DFT results

r2SCAN+rVV10 run on α-lead difluoride finished: hydrolysis energy (forming HF) = 0.78 eV per H₂O
r2SCAN+rVV10 run on Pb(AsF6)F in P-1 finished: hydrolysis energy (forming HF) = 0.20 eV per H₂O